{"formula": "CdSnSe", "sg": "P3m1", "xc": "HISS", "calculated band gap [eV]": 0.00}
{"formula": "Nb2W2CN3", "sg": "No. 25", "xc": "r2SCAN meta-GGA", "calculated band gap [eV]": 0.00}